DFT results

Cu<sub>2</sub>AsO<sub>4</sub> (I4<sub>1</sub>/amd, #141); r²SCAN+U; Cu 3d orbital occupancy per atom: 9.5; centre of gravity of the occupied Cu 3d states with respect to the Fermi energy: -3.41 eV; As 4s orbital occupancy per atom: 0.6; centre of gravity of the occupied As 4s states with respect to the Fermi energy: -11.26 eV; As 4p orbital occupancy per atom: 1.2; centre of gravity of the occupied As 4p states with respect to the Fermi energy: -7.36 eV
EuGa2Se4 (Cccm); r²SCAN+rVV10; Se 4p orbital occupancy per atom: 4.5; VBM-referenced center of mass of the occupied Se 4p partial DOS: -3.93 eV